DFT results

Crystal	Symmetry	System	Functional	Remark	Result
MgFeCr₃AlO₈	R3m, No. 160	F atom occupying an O lattice site (FO) (next to 3 Cr and 1 Fe), 1/16 substitution	PBEsol	not the ground state	density of states within about 0.4 eV of the Fermi level 0.271 states/eV per atom; spin polarisation near the Fermi level -78.38 %; net spin moment of the cell 25 μB; largest spin moment on one atom 3.134 μB
IrSbP	P2₁/c, No. 14	-	HSE06	-	mean distance from Ir to its 7 nearest neighbours 2.548 Å
hexagonal MgB₂	-	Zr atom occupying a Mg lattice site (ZrMg), 6.25% Zr doping	HSE06	-	density of states within about 0.4 eV of the Fermi level 0.173 states/eV per atom
Ag₂PbGeS₄	Ama2, No. 40	Br atom occupying a S lattice site (BrS) (site 3 of 3), 12.5% Br doping	LDA	-	net spin moment of the cell 0.990 μB; largest spin moment on one atom 0.144 μB
Cu3AgNb4O12	P1	-	HSE06	doubtful: it includes the strain energy of another functional's geometry	energy of mixing from CuNbO3 and AgNbO3 in the P21/c structure 16.37 meV/atom
Zr₂Sn₃S₅Se₅	Cm, No. 8	-	rVV10	-	formation energy -0.79 eV/atom
Cu₂GeS₂Se	Imm2, No. 44	Mg atom occupying a Cu lattice site (MgCu), 1/10 substitution	r2SCAN+rVV10	-	density of states within about 0.4 eV of the Fermi level 0.105 states/eV per atom
NbWMo	I4mm, No. 107	(110) slab, 11.2 Å thick layer	r²SCAN	-	computed band gap 0.00 eV
CrIr₂Rh	I4̄m2, No. 119	-	LDA	doubtful: it includes the strain energy of another functional's geometry	formation energy -0.11 eV/atom
Ta₃WCu₄Al₄	Cm, No. 8	-	optB88-vdW	-	density of states within about 0.4 eV of the Fermi level 0.429 states/eV per atom
PdAg3	Pmmn	(100) surface, 11.6 Å film	HSE06	-	computed band gap 0.00 eV
Sr₂HFCl₂	P4̄m2, No. 115	neutral vacancy on the Sr sublattice (VSr), 24 atoms/cell	WC	doubtful: differences from other cells or methods may come from unequal k-meshes, smearings or other settings	largest spin moment on one atom 0.236 μB
NbMnRuIr	F-43m	(110) surface, 8.7 Å film	vdW-DF	-	work function 4.26 eV
Ca₄FePtO₈	Cmmm, No. 65	-	PBEsol	-	density of states within about 0.4 eV of the Fermi level 0.282 states/eV per atom; spin polarisation near the Fermi level -43.77 %; largest spin moment on one atom 2.896 μB
Mg₃Zn₃S₄Se₂	Cm, No. 8	neutral vacancy on the S sublattice (VS) (site 2 of 4), 36-atom supercell, elemental reference states	r2SCAN+rVV10	-	formation energy 4.58 eV
PVS₄	C2/m, No. 12	2D slab, 2-layer	HSE06+D3(BJ)	doubtful	electron affinity 5.37 eV
RbNa₂Au₃Bi₂	R3̄m, No. 166	-	SevenNet-l3i5+D3(BJ) (machine-learned potential)	-	volume 26.9 Å³/atom
Na₃LuCl₆	R3, No. 146	neutral vacancy on the Na sublattice (VNa) (site 2 of 3), 30 atoms/cell	PBEsol	-	computed widest gap near the Fermi level 5.366 eV; computed gap between filled and empty levels 0.000 eV
Co4NiAg3	Cmmm	-	PET-OMat-S (machine-learned potential)	-	bulk modulus 139 GPa
VRu₃	-	(111) surface slab, roughly 9 Å in thickness, outermost Ru sites occupied by Ir	PBEsol+DMFT	-	largest lasting moment of a d shell in the paramagnet 0.180 μB; largest instantaneous moment of a d shell 1.862 μB; mass enhancement of the quasiparticles 1.129
ZrRhAs	F-43m	(110) surface, 8.5 Å film	r²SCAN	-	surface energy 1.80 J/m2
Fe₅Pd	P2/m, No. 10	-	r²SCAN	-	lattice constant a 4.174 Å; lattice constant b 2.926 Å; lattice constant c 6.496 Å; density 8.528 g/cm³; mean distance to the nearest neighbour 2.473 Å; mean distance from Pd to its 8 nearest neighbours 2.574 Å
Co₂ZnSn₄	R3̄m, No. 166	-	MACE-MPA-0 (machine-learned potential)	-	formation energy -0.08 eV/atom
IrSn₂	Fm3̄m, No. 225	-	SCAN	-	density of states within about 0.4 eV of the Fermi level 0.414 states/eV per atom